Task: estimate the r²SCAN+rVV10 result for Pa2CaS6 (P-31m).
Answer: field gradient Vzz (S) -0.81 ×10²¹ V/m², field gradient's asymmetry (S) 0.39, quadrupole coupling size (S) 1.35 MHz and highest NQR line (S) 0.693 MHz

Task: estimate the r²SCAN+rVV10 result for Bi4PtPdBa2 (Amm2).
Answer: shear modulus 20.1 GPa, Young's modulus 54.0 GPa, Poisson ratio 0.34, density 9.60 g/cm³, hydrostatic bulk modulus 56.0 GPa and universal anisotropy index 0.09

Task: estimate the HSE06 result for ordered Cs0.5Rb0.5GaBr4 (R-3).
Answer: calculated least direct gap 4.93 eV, calculated band gap with spin-orbit coupling 4.77 eV and calculated least direct gap with spin-orbit coupling 4.77 eV

Task: estimate the r²SCAN result for PdP2O6 (C2/c).
Answer: electrons per atom (filled shells, Pd 4d) 8.5, band centre from the valence band top (filled shells, Pd 4d) -1.15 eV, electrons per atom (filled shells, P 3p) 1.1, band centre from the valence band top (filled shells, P 3p) -6.80 eV, electrons per atom (filled shells, O 2p) 4.8 and band centre from the valence band top (filled shells, O 2p) -4.40 eV

Q: What does r²SCAN give for Ga4CuPd3 (R3)?
A: The volume is 14.5 Å³/atom.

Q: What does r²SCAN+U give for SnFeZnLaO6 (Pc)?
A: The formation energy is -2.25 eV/atom.

Q: What does r²SCAN give for Ag2ZrSc3 (P4/mmm)?
A: The states at the Fermi level per eV per atom of its element (Sc 3d) is 0.90, the states at the Fermi level per eV per atom of its element (Zr 4d) is 1.20 and the states at the Fermi level per eV per atom of its element (Ag 4d) is 0.052.

Task: estimate the r²SCAN result for Al4FeMn3 (P4/mmm).
Answer: elastic constant (C11) 234 GPa, elastic constant (C12) 23.0 GPa, elastic constant (C13) 85.9 GPa, elastic constant (C33) 111 GPa, elastic constant (C44) 112 GPa and elastic constant (C66) 56.7 GPa

Q: What does r²SCAN shifted to the HSE06 gap give for W2LaTlO8 (C2/m)?
A: The refractive index at long wavelengths is 2.17, the electronic permittivity is 4.72, the refractive index at 589 nm is 2.24, the birefringence at long wavelengths is 0.075, the birefringence at 589 nm is 0.093 and the Abbe number is 24.

Q: What does r²SCAN+U give for WBaTl2F8 (P-1)?
A: The sizes of spin moments (with spin-orbit coupling, W) is 0.89 μB.

Task: estimate the r²SCAN result for AlPt2ScCa (I-4m2).
Answer: states at the Fermi level 0.48 per eV per atom

Task: estimate the r²SCAN result for RuNiYB2 (I-4m2).
Answer: resistivity times mean free path along worst axis 22.0 ×10⁻¹⁶ Ω m²

Task: estimate the r²SCAN+rVV10 result for TiCs2P2 (Ibam).
Answer: mean Bader charge (Cs) 0.74 e, mean Bader charge (Ti) 1.57 e and mean Bader charge (P) -1.53 e

Task: estimate the r²SCAN+rVV10 result for TcRb2OCl5 (I4mm).
Answer: energy above hull 72 meV/atom, cohesive energy 3.66 eV/atom and density 3.32 g/cm³

Task: estimate the r²SCAN + spin-orbit coupling result for K2MnP2O8 (P-3).
Answer: magnetic anisotropy constant 0.045 MJ/m³, magnetic anisotropy energy 0.051 meV per magnetic atom and spin magnetisation 0.19 T

Q: What does r²SCAN give for Y2Fe12P7 (P-6)?
A: The volume is 12.6 Å³/atom.